We ran r2SCAN ΔSCF on r2SCAN+rVV10 geometries on a surface Cu atom (bonded to 9 Cu, and to Si of the adsorbate; 0.1 Å below the adsorbate-free surface's top heavy atom; one of 2 alike) beside the adsorbed product of the step SiH2* → SiH* + H* (earlier: SiH4 dissociates at its bond to H, then the fragment gives H to the face) on bare Cu(111) slab (at a coverage of 1.14/nm²) (remark: its lab check passed, but had no case like this; the product may have lower forms) and found that its Cu 2p3/2 core-level binding energy relative to EF (calibrated against one experimental peak) is 933.09 eV, its Cu 2p3/2 binding energy shift relative to the substrate peak is 0.28 eV, its initial-state Cu 2p3/2 chemical shift referenced to the substrate signal is 0.42 eV and its final-state (screening) contribution to the Cu 2p3/2 binding energy shift from the substrate line is -0.14 eV.